First-principles data

With r2SCAN-L, we obtain for orthorhombic CuMo (space group Amm2, orthorhombic) a density of states within about 0.2 eV of the Fermi level of 0.623 states/eV per atom.